* Hf2NbCN2 [No. 107]: PBEsol density of states N(E) averaged over approximately EF ± 0.2 eV 0.291 states/eV per atom, G_Hill 177.5 GPa, modulus of elasticity (Hill average) 440.7 GPa, c11 507.0 GPa, c12 249.6 GPa, c13 109.0 GPa
* IrPd3Al4 [No. 146]: r2SCAN lattice constant a 6.911 Å, cell length c 8.296 Å
* La2Pt4GeSi3 [No. 115]: optB88-vdW density of states N(E) averaged over approximately EF ± 0.4 eV 0.497 states/eV per atom
* Sc4HfN5(010) surface [No. 71], 6.7 Å slab: r2SCAN+SOC (remark: doubtful: it includes the strain energy of another functional's geometry) γ_surf 1.5 J m⁻²
* Au5In2(100) surface [No. 15], 13.1 Å slab: HISS vacuum work function 4.6 eV
* ScCuSe2 [P3m1], (11-20) surface, 7.8 Å film: r2SCAN IP 5.2 eV
* PtMn [P4/mmm], Cr substituting for Pt, 1 in 16: mBEEF density of states N(E) averaged over approximately EF ± 0.4 eV 0.403 states/eV per atom, spin polarization near the Fermi level 1.52 %, net spin magnetic moment per cell 4.262 μ_B, largest single-site spin moment (m_max) 3.951 μ_B
* layered antiperovskite Na4OI2(100) surface, 4.6 Å slab: HSE06 γ_surf 0.2 J m⁻²
* Sn2NiF6, platinum on the nickel site (PtNi) in a sheet, 1 out of 4: r2SCAN (remark: doubtful) CBM depth below vacuum 4.6 eV
* PbSnRu2O6 [No. 146], neutral ruthenium vacancy (VRu) (site 2 of 2), 30 atoms per supercell: PBEsol (remark: doubtful: it relaxed to a cell whose proportions differ from the given one's by over 8%) density of states N(E) averaged over approximately EF ± 0.4 eV 0.564 states/eV per atom, spin polarization near the Fermi level -11.31 %, net spin magnetic moment per cell 3.864 μ_B, largest single-site spin moment (m_max) 0.857 μ_B
* NaSr2TlCl6 [No. 146], zinc on the thallium site (ZnTl), 1 out of 4: HSE06 lattice constant a 7.432 Å, cell length c 19.85 Å, average distance from the dopant site to its 6 nearest neighbors 3.116 Å, change in average atomic volume -1.721 %
* Ti3Ru(010) surface [No. 63], 8.8 Å slab: HSE06 computed energy gap 0.0 eV
* Mg3S2Se(010) surface [No. 71], 7.9 Å slab: HSE06 computed minimum direct energy gap 3.320 eV
* GaAl3As2Sb2 [P3m1], (11-20) surface, 8.3 Å film: HSE06 γ_surf 0.5 J m⁻²
* TaS2H [No. 160], phosphorus on the sulfur site (PS) (site 1 of 2), 1 out of 14: r2SCAN+D3(BJ) lattice constant a 3.335 Å, cell length c 18.50 Å, average distance from the dopant site to its 6 nearest neighbors 2.492 Å, change in average atomic volume -1.052 %
* K3Cu3As2 [No. 166], neutral copper-on-arsenic antisite (CuAs), vs. pure elements, 32 atoms/cell: PBEsol E_form 3.2 eV